First-principles data

Crystal, Symmetry, System, Functional, Volume [Å³/atom]
WMo2VSe8, P-6m2, +1.5% (0001) biaxial strain, PBE+D3(BJ), 20.1